{"formula": "cleavage of the Si-H bond of SiH(CH3)2-H (a cluster model of hydrogen-rich SiC or SiCO) by OH⁻ in aqueous solution", "case": "3 additional explicit water molecules, 1 M etchant, associative mechanism", "xc": "DLPNO-CCSD(T)/CBS//B3LYP-D4 plus ωB97M-V/SMD solvation", "remark": "this method missed its lab check", "ΔG(separated reactants → reactant complex) at 25 °C [kJ/mol]": 29.2, "free energy of the Si–O bond-forming transition state TS1 relative to the isolated reactants at 25 °C [kJ/mol]": 74.9, "relative free energy ΔG of the adduct IM1 at 25 °C (separated reactants taken as zero) [kJ/mol]": 68.1, "ΔG of TS2 vs. separated reactants (Si–H cleavage, 25 °C) [kJ/mol]": 83.6, "free energy of intermediate 2, with the bond cleaved and a new group on the centre, relative to the isolated reactants at 25 °C [kJ/mol]": 45.0, "ΔG(separated reactants → product complex) at 25 °C [kJ/mol]": -71.1}
{"formula": "cobalt replacing nickel at a Σ5 (210)[001] symmetrical tilt boundary in CsCl-structured NiAl", "case": "areal solute density 5.45 atoms/nm²", "xc": "DFT-LDA", "remark": "the solute's site lies off the boundary plane; the functionals differ on the solute's moment", "local magnetic moment on the Co solute [μB]": 0.00}
{"formula": "amorphous 2:1:2 indium-gallium-zinc oxide", "case": "O atom (bonded to 2 In and 1 Zn at 1.98 to 2.09 Å), no defects, quench #7", "xc": "LAK on r2SCAN geometries", "remark": "such values missed their lab check; a learned potential made the glass", "nuclear quadrupole coupling constant C_Q of ¹⁷O [MHz]": 4.01}
{"formula": "HI(ads) → H(ads) + I(ads) over Mo(110) at 2.9 nm⁻² (CH3)3CN precoverage", "case": "1.75 nm² surface supercell", "xc": "RPBE//rev-vdW-DF2", "remark": "not checked against measurements", "reaction energy for separately adsorbed reactants and products [eV]": -2.55}
{"formula": "solid In(C9H16NO2)3 (C9H16NO2 has SMILES CCOCCN=C(C)C=C(C)[O-])", "case": "molecular solid in P21/c, primitive cell of 4 formula units, assumed to pack like the corresponding gallium compound", "xc": "rev-vdW-DF2", "remark": "this method missed its lab check on differences between like compounds; this functional's sublimation energies depend on the pseudopotentials", "ΔE_sub (static, no vibrations) [kJ/mol]": 171.7, "heat of sublimation at 298 K (approximated as static energy − 2RT) [kJ/mol]": 166.8, "cohesive energy of the crystal relative to unrelaxed molecules [kJ/mol]": 186.1, "intramolecular energy change on going from the crystal conformation to the relaxed gas-phase conformation [kJ/mol]": -14.4}
{"formula": "the gas-phase dissociation ScPhCl2⁻ (rearranged) → ScPhCl⁻ (rearranged) + Cl", "xc": "ωB97M-V//ωB97X-D3(BJ)", "remark": "not checked against measurements; spin-contaminated", "dissociation energy D_0 [eV]": 5.72}
{"formula": "dissociation of adsorbed CH3C(C)CH2 into CH2C(C)CH2* and H* on Al-terminated ZrAl3(110) (D0₂₃ structure)", "xc": "optB88-vdW//rev-vdW-DF2", "remark": "not checked against measurements", "reaction energy for separately adsorbed reactants and products [eV]": -0.01}
{"formula": "monoclinic HfO2", "sg": "P21/c", "case": "Lu on Hf's site next to Lu on Hf's site, charge -1, spin 1/2, about C1 symmetry, nucleus: Lu with 7 O at 2.16 to 2.29 Å, part of the defect, 2.23 Å from the atom with the most spin", "xc": "DD-PBE0 on HSE06 geometries", "remark": "this charge is never the stable one; the isotropic part lacks core polarization", "isotropic hyperfine constant a_iso of lutetium-175 [MHz]": -33.8, "anisotropic ¹⁷⁵Lu hyperfine constant b (A∥ = a + 2b) [MHz]": -1.02}
{"formula": "amorphous 1:1:4 indium-gallium-zinc oxide", "case": "O atom (of a hydroxyl; neighbours Zn at 2.05 Å (which has 4 O), Zn at 2.08 Å (4 O), In at 2.48 Å (5 O); H at 0.968 Å; 0.97 Å from the defect) at an O vacancy holding two H (charge +2; as one H on metal and a hydroxyl; the missing O was bonded to 1 In, 1 Ga and 2 Zn; nearest metals Ga at 1.9 Å, Zn at 2.0 Å, In at 2.6 Å, Ga at 3.3 Å and Zn at 3.5 Å)", "xc": "r2SCAN meta-GGA", "remark": "such values missed their lab check; a learned potential made the glass; the structure isn't a minimum in HSE06", "nuclear quadrupole coupling constant C_Q of ¹⁷O [MHz]": -6.56, "EFG asymmetry parameter η": 0.64}
{"formula": "wurtzite-type AlN with strontium substituted on 12.5% and zirconium on 12.5% of the cation sites", "case": "cell relaxed to zero stress, single Al36Sr6Zr6N48 SQS, lowest-energy polarization inversion path found with no imposed uniformity, 48 f.u.", "xc": "r2SCAN meta-GGA", "remark": "not checked against measurements", "barrier height for polarization switching [meV per formula unit]": 37.4}
{"formula": "amorphous In-Ga mixed oxide with a molar In-to-Ga ratio of 1:1", "case": "O atom (bonded to 2 In and 1 Ga; 3.30 Å from the defect) at interstitial H (charge +1; as a hydroxyl; nearest metals Ga at 2.5 Å, In at 2.7 Å, In at 2.7 Å, Ga at 2.8 Å and In at 3.1 Å)", "xc": "LAK on r2SCAN geometries", "remark": "such values missed their lab check; a learned potential made the glass", "nuclear quadrupole coupling constant C_Q of ¹⁷O [MHz]": 5.01}
{"formula": "gas-phase dissociative ionization e⁻ + SbCl3(NMe3) → SbCl2(NMe3) + Cl⁺ + 2 e⁻", "xc": "r2SCAN-D4//ωB97X-D3(BJ)", "remark": "not checked against measurements", "reaction threshold energy from thermochemistry at 0 K [eV]": 16.53}
{"formula": "the reaction HCOOH* → HCO* + OH* on Ru(10-15) precovered with 1.8 (EtCp) per nm²", "case": "1.69 nm² cell", "xc": "rev-vdW-DF2", "remark": "this method missed its lab check on clean surfaces' barriers; any barrier to entering the layer is left out", "ETS relative to the gas-phase reactant [eV]": -0.79}
{"formula": "HfF4(-111) surface", "case": "ligand transfer F* + AlCl(CH3)2 → Cl* + AlF(CH3)2, which hands Cl to a top Hf atom (originally bonded to 6 F), surface unit cell of 1.78 nm²", "xc": "rev-vdW-DF2//r2SCAN+rVV10", "remark": "not checked against measurements", "adsorption energy of the unreacted molecule (negative = exothermic) [eV]": -1.37, "E_rxn, isolated reactants to isolated products [eV]": -0.01, "energy of the adsorbed products relative to the separated reactants, before desorption [eV]": -1.29, "product desorption energy [eV]": 1.27}
{"formula": "the gas-phase dissociation MnCp(CO)2(OH2)⁻ (in loosely held pieces) → MnCp(CO)(OH2)⁻ (as loosely held pieces) + CO", "xc": "ωB97M-V//ωB97X-D3(BJ)", "remark": "not checked against measurements; the double hybrid and the other functionals disagree; spin-contaminated", "dissociation energy D_0 [eV]": 1.55}
{"formula": "hydroxylated wurtzite ZnO(0001), with 5.6 bridging OH per nm²", "case": "surface O atom (bonded to H and Zn, and to Si of the adsorbate; donating an H bond to O; 0.6 Å above the adsorbate-free surface's top heavy atom) beside intact adsorbed Si2H6, coverage 0.92 per nm²", "xc": "r2SCAN+rVV10", "remark": "the slab has an unscreened polarization field; at best metastable, as a reacted form is lower; a bond of the surface opens", "bond distance R(O–H) [angstrom]": 1.06, "bond distance R(O–Zn) [angstrom]": 2.03, "O–Si bond length to the adsorbate [angstrom]": 1.69, "donated H-bond length (H···O) [angstrom]": 1.47}
{"formula": "the reaction CH3CH2I* → CH2CH2I* + H* on Rh(111) precovered with 3.0 CH2CHCH2 per nm²", "case": "1.01 nm² cell", "xc": "RPBE//rev-vdW-DF2", "ETS(covered) − ETS(clean), both relative to the gas phase [eV]": 2.02}
{"formula": "bimolecular gas-phase exchange NbH2F3 + AlH3 → NbH3F2 + AlH2F", "xc": "transition-state theory with Eckart tunneling on PW6B95-D3(BJ)//ωB97X-D3(BJ)", "remark": "not checked against measurements; in ωB97M-V at 300 °C it's limited by collisions, so only an upper bound; overstated, as the saddle lies below the reactants", "log10 k at 100 °C (high-pressure limit, k in cm³ molecule⁻¹ s⁻¹)": -9.4, "log10 k at 200 °C (high-pressure limit, k in cm³ molecule⁻¹ s⁻¹)": -9.3, "log10 k at 300 °C (high-pressure limit, k in cm³ molecule⁻¹ s⁻¹)": -9.3, "log10 k at 400 °C (high-pressure limit, k in cm³ molecule⁻¹ s⁻¹)": -9.2}
{"formula": "gaseous Zr(NCO)(NMe2)3", "case": "name: tris(dimethylamido)(isocyanato)zirconium", "xc": "ωB97X-D3(BJ)", "minimum center–ligand bond length r(Zr–N) [angstrom]": 2.020, "largest Zr–N separation between centre and ligand [angstrom]": 2.112, "θ_min(N–Zr–N) [°]": 109, "max. bond angle N-Zr-N [°]": 110}
{"formula": "amorphous 2:1:3 indium-gallium-zinc oxide", "case": "In atom (neighbours O at 2.08, 2.10, 2.15, 2.23, 2.25 and 2.43 Å; nearest metal Zn at 2.83 Å; 2.58 Å from the defect) at interstitial H (charge +1; as a hydroxyl; nearest metals In at 2.6 Å, Ga at 2.6 Å, In at 2.7 Å, In at 3.1 Å and In at 3.2 Å)", "xc": "r2SCAN ΔSCF", "remark": "not checked against measurements; a learned potential made the glass; includes a lasting rearrangement of the glass; without the cell's charged background, about 0.2 eV higher per unit of positive charge", "ΔBE(In 3d) relative to the In mean in the defect-free film [eV]": 0.05}
{"formula": "amorphous In-Zn oxide (In:Zn = 1:5)", "case": "Zn atom (bonded to 3 O and 1 H; to 4 O without the defect; 1.67 Å from the defect) at interstitial H (charge -1; as H on metal; nearest metals Zn at 1.6 Å, Zn at 1.7 Å, Zn at 2.9 Å, Zn at 3.2 Å and Zn at 3.2 Å)", "xc": "r2SCAN meta-GGA", "remark": "such values missed their lab check; a learned potential made the glass; usually not the lowest form at this charge; includes a lasting rearrangement of the glass", "⁶⁷Zn NMR quadrupolar coupling parameter C_Q [MHz]": -14.7, "EFG asymmetry parameter η": 0.64}
{"formula": "monoclinic ZrO2", "sg": "P21/c", "case": "Tc on Zr's site, charge -3, spin 1, about C1 symmetry, nucleus: O with 3 Zr at 2.06 to 2.14 Å, 3.06 Å from the atom with the most spin", "xc": "HSE06 hybrid DFT", "remark": "this charge is never the stable one; the ground state is unsure", "smallest-magnitude principal value of the ¹⁷O hyperfine tensor [MHz]": -1.83, "¹⁷O principal hyperfine coupling constant (middle by magnitude) [MHz]": -2.00, "¹⁷O A-tensor eigenvalue of largest magnitude [MHz]": -3.90, "core contribution to the ¹⁷O Fermi contact term [MHz]": 0.28}
{"formula": "near-interface C_Si defect in SiO2/4H-SiC(1-100)", "case": "1.3 Å into 4H-SiC from interface 2, site bonded to 3 C + 1 O", "xc": "HSE06 hybrid DFT", "remark": "one site in one model; shallow levels aren't counted", "thermodynamically stable charge state over the entire 4H-SiC band gap [e]": 0.00}
{"formula": "C", "sg": "Fd-3m", "case": "pair made of hydrogen at an interstitial site and substitutional nitrogen (H_i–N_C), spin magnetic moments of 1 and 0 μB in charge states +1 and 0, respectively", "xc": "HISS", "remark": "such values missed their lab check", "relaxation energy in charge state +1, from the equilibrium geometry of charge state 0 [eV]": 0.58, "Huang-Rhys parameter for charge state +1, from the relaxed geometry of charge state 0": 4.1, "effective phonon energy at charge +1, +1/0 configuration coordinate [meV]": 141, "relaxation energy in charge state 0, from the equilibrium geometry of charge state +1 [eV]": 0.85, "Huang-Rhys parameter for charge state 0, from the relaxed geometry of charge state +1": 5.7, "effective phonon energy at charge 0, +1/0 configuration coordinate [meV]": 151}
{"formula": "Ti2N", "sg": "P42/mnm", "case": "antimony incorporated on the nitrogen sublattice (Sb_N), element-rich limits at μi = μi(pure element) or where a vacancy formation energy reaches zero, other compounds neglected", "xc": "PBEsol on r2SCAN geometries", "remark": "not checked against measurements", "dissolution energy of Sb from bulk Sb (Ti-rich) [eV]": 4.67, "dissolution energy of Sb from bulk Sb (N-rich) [eV]": 9.09}
{"formula": "MgZn7Se8", "sg": "F-43m", "case": "interstitial As, an ordered alloy", "xc": "DD-RSH-CAM", "remark": "a lower state may be missing; a charge may not be stable; this method missed its lab check", "E(+/0) - E_VBM [eV]": 1.89, "E_CBM - E(+/0) [eV]": 1.31, "E(0/-) - E_VBM [eV]": 2.09, "E_CBM - E(0/-) [eV]": 1.11}
{"formula": "pre-reaction complex for the gas-phase abstraction reaction Nb(CH3)3Cl2 + O → Nb(CH2)(CH3)2Cl2 + OH", "case": "multiplicity = 3", "xc": "PBE0-D3(BJ)//ωB97X-D3(BJ)", "remark": "not checked against measurements", "H_rel (298 K, separated reactants as zero) [kJ/mol]": -293.9}
{"formula": "bare Nb(110) substrate", "case": "ordered monolayer of the carboxylic acid C9H18O2 (R-COOH → RCOO* + ½ H2, R = octyl), 3.72 × 10¹⁴ molecules/cm², 2 per cell", "xc": "rev-vdW-DF2", "remark": "a carboxylate has bent over, and binds through its carbon too", "number of tail bonds in the gauche conformation [per cell]": 0, "average number of molecule–surface bonds [per molecule]": 8, "mean bond length between adsorbate O and surface Nb [angstrom]": 2.22, "mean bond length between adsorbate C and surface Nb [angstrom]": 2.50}
{"formula": "Hf0.5Zr0.5O2 (polar orthorhombic, No. 29) doped with Y on 6.25% of cation sites and H on 3.12% of anion sites", "case": "fully relaxed Hf15Zr15Y2O62H2 supercell, one special quasi-random structure", "xc": "r2SCAN meta-GGA", "remark": "not checked against measurements", "average high-frequency dielectric constant ε∞": 4.83}
{"formula": "sliding parallel MoSi2N4 bilayer, from AbBcBbA BcCaCcB to AbBcBbA CaAbAaC stacking", "case": "out-of-plane pressure of 8 GPa, stacking labeled bottom to top, anions in uppercase", "xc": "DFT-LDA", "remark": "not checked against measurements", "C11 (2D, monolayer) [N/m]": 560.1, "C12 (2D, monolayer) [N/m]": 168.8}
{"formula": "β-Si3N4(0001) with 6.0 NH2 and 6.0 NH per nm²", "case": "band of the rock of NH2 bonded to Si (3 modes per cell) at the reacting site before the step N-H* + RuCp2 → N-Ru(C5H5)* + CpH, 1.5 nm² cell", "xc": "r2SCAN+rVV10", "remark": "not checked against measurements", "infrared intensity per cell for polarization perpendicular to the surface [km/mol]": 4.3}
{"formula": "amorphous In-Zn mixed oxide with a molar In-to-Zn ratio of 1:2", "case": "Zn atom (bonded to 4 O; 3.27 Å from the defect) at an O vacancy (charge 0; the missing O was bonded to 1 In and 2 Zn; nearest metals Zn at 1.6 Å, Zn at 1.6 Å, In at 1.9 Å, Zn at 3.3 Å and Zn at 3.4 Å)", "xc": "LAK on r2SCAN geometries", "remark": "such values missed their lab check; a learned potential made the glass", "⁶⁷Zn NMR quadrupolar coupling parameter C_Q [MHz]": 26.1}